First-principles data

Mg2NiIr5B2 [P4/mbm] by r²SCAN => shear modulus 108 GPa, elastic modulus 282 GPa
Mn2Se3 [C2/m] by r²SCAN => shear modulus 28 GPa, elastic modulus 69 GPa
Sr2CdO3 [Immm] by r²SCAN => shear modulus 48 GPa, elastic modulus 125 GPa
Dy2Pd4Ga3 [Cmce] by r²SCAN => shear modulus 36 GPa, elastic modulus 97 GPa